According to r²SCAN, InGaZnO4 (R3m) with W on 4% of the Zn sites (4.9×10²⁰ cm⁻³) (crystal with Ga and Zn in separate layers, periodic array of neutral dopants, at the undoped r2SCAN lattice, site symmetry 3m, no spin-orbit coupling) (remark: not checked against measurements) has a rigid-band Fermi level above the CBM of the pristine host at the same electron density of 1.135 eV and a rigid-band DOS at EF of the host at the same n-type carrier concentration of 1.7e+21 per eV per cm³.